Computed values

According to DFT (r2SCAN), a Mg_Hf-Nb_Hf pair in monoclinic HfO2 (P2_1/c, no. 14) (remark: the host may rearrange around Mg_Hf–Nb_Hf(+1)) has a metastable transition level above valence band (+1/0) of 0.40 eV.